Simulation summary

Formula	Case	Theory	Remark	Result
low-cristobalite SiO$_2$ (101) facet carrying trimethylsilyloxy groups at 2.4/nm² and OH at 2.4/nm²	Cl atom (bonded to C of the surface; accepting an H bond from O) of reacted ClF3 (split into CH3Cl (with CH3 from the slab, with no bond to the surface), CH3F (with CH3 from the slab, with no bond to the surface) and 2 × F (on Si)), adsorption density 0.61 nm⁻²	HSE06 ΔSCF on r²SCAN+rVV10 geometries	not checked against measurements; one of several forms of this termination; other products may be lower	XPS chemical shift of Cl 2p3/2 vs. Cl bonded to 3 F in ClF$_3$(g) -8.28 eV
Cl in place of one Si atom 1.9 Å below the Co/Si-terminated CoSi2(110) surface	-	r²SCAN+rVV10 on rescaled rev-vdW-DF2 geometries	the same calculation in rev-vdW-DF2 missed its lab check on pure metals	substitution energy of Cl for Si (Cl referenced to gas-phase HCl minus ½ H$_2$, Si to solid Si) 3.74 eV; energy of the impurity at this site relative to the same kind of site 3.8 Å deep (negative means more stable here) 0.21 eV
amorphous HfO$_2$/amorphous InGa$_3$Zn$_2$O$_8$ heterostructure	In atom (bonded to 6 O at 2.03 to 2.48 Å; 3.9 Å from the defect's centre; 3.6 Å into the amorphous InGa3Zn2O8 from the interface) at C on O's site with added H (charge +3; 0.7 Å into the amorphous InGa3Zn2O8 from the interface) in a stack	HSE06	one small model of the interface; includes a wider rearrangement of the stack; atoms move off their sites; a lower structure may be missing	q$_{IAO}$(In) in the ground state 1.21 e
native oxide of tungsten, modeled as amorphous WO$_3$ with 4.1 OH per nm²	reaction HfCpCl3 → Hf(C5H5)Cl2* + Cl* (HfCpCl3 = trichloro(cyclopentadienyl)hafnium), 1.46 nm² of surface per supercell	rev-vdW-DF2//r²SCAN+rVV10	not checked against measurements; one patch of a glass that a learned potential made	reaction energy to the adsorbed products, relative to the separated reactants 0.02 eV